diamond (C), substitutional strontium (Sr_{C}), q = +1, 2S = 3, no scattering by free electrons or holes by r²SCAN + T-matrix and Boltzmann transport (remark: this method missed its lab check on dopants that give free carriers; leaves out scattering by the defect's spin or reorientation; rough, as it's largely extrapolated to long waves) → lattice thermal conductivity κL (300 K, 1e21 defects/cm³) 90.0 W/m-K
monoclinic HfO2 in P21/c, interstitial Fe, charge +2, 2 unpaired electrons, no free-carrier scattering, 1e20 defects/cm³, averaged over directions by r²SCAN + T-matrix and Boltzmann transport (remark: this method missed its lab check on dopants that give free carriers; the defect's scattering is probably a little low; leaves out scattering by the defect's spin or reorientation; the host's anharmonic force constants fit less well than usual) → lattice thermal conductivity at 300 K with a boundary scattering length of 20 nm 4.70 W/m-K, lattice thermal conductivity at 300 K with a boundary scattering length of 100 nm 7.08 W/m-K, lattice thermal conductivity at 300 K with a boundary scattering length of 1000 nm 9.78 W/m-K
4H-CSi, iridium atom occupying a carbon lattice site (Ir_{C}), 4H phase, Ir displaced from the quasi-cubic C site on relaxation, -1 charge state, 1×10²⁰ defects per cm³, without phonon-electron scattering, isotropic average by r²SCAN + T-matrix and Boltzmann transport (remark: this method missed its lab check on dopants that give free carriers; the defect's scattering is probably a little low) → lattice thermal conductivity at 300 K with a boundary scattering length of 20 nm 23.1 W/m-K, lattice thermal conductivity at 300 K with a boundary scattering length of 100 nm 44.4 W/m-K, lattice thermal conductivity at 300 K with a boundary scattering length of 1000 nm 64.2 W/m-K
α-Al₂O₃, arsenic atom occupying an oxygen lattice site (As_{O}), neutral charge state, 1 unpaired electron, defect concentration 1 × 10²⁰ cm⁻³ by r²SCAN + T-matrix and Boltzmann transport (remark: this method missed its lab check; leaves out scattering by the defect's spin or reorientation) → κL (⊥ c, 300 K) 25.8 W/m-K, lattice contribution to the thermal conductivity in the c direction at 300 K 26.0 W/m-K
ZnTe in F-43m, Al on Zn's site, charge +1, no free-carrier scattering, 1e20 defects/cm³ by PBEsol (partly with r²SCAN force constants) + T-matrix and Boltzmann transport (remark: the same calculation in r2SCAN missed its lab check on dopants that give free carriers) → lattice thermal conductivity at 300 K with defect scattering from the mass difference only 20.6 W/m-K
zinc blende InP, interstitial platinum atom (Ptᵢ), neutral charge state by r²SCAN + T-matrix and Boltzmann transport (remark: this method missed its lab check; rough, as it's largely extrapolated to long waves; rough, as an atom is too loosely held to be harmonic) → lattice thermal conductivity κL (300 K, 1e21 defects/cm³) 3.19 W/m-K
zinc blende GeSi in #216, gold atom occupying a silicon lattice site (Au_{Si}), ordered host, 1×10²⁰ defects per cm³ in charge state +1, excluding free-carrier scattering by r²SCAN + T-matrix and Boltzmann transport (remark: this method missed its lab check on dopants that give free carriers; rough, as its electronic state depends on the k-points; the real, disordered material conducts heat much less well; sensitive to a small gap between the defect's levels) → lattice thermal conductivity at 300 K with defect scattering from the mass difference only 41.0 W/m-K, lattice thermal conductivity at 300 K with defect scattering from force-constant changes only 23.3 W/m-K
β-Ga2O3 in C2/m, Ba on Ga's site, tetrahedral Ga site, charge -1, no free-carrier scattering, 1e20 defects/cm³, axes b < c < a by HSE06 (partly with r²SCAN force constants) + T-matrix and Boltzmann transport (remark: the same calculation in r2SCAN missed its lab check on dopants that give free carriers; the defect's scattering is probably a little low) → lattice thermal conductivity along the a axis at 300 K 7.48 W/m-K, b-axis lattice thermal conductivity κ_lat at 300 K 12.0 W/m-K, lattice thermal conductivity perpendicular to the ab plane at 300 K 9.80 W/m-K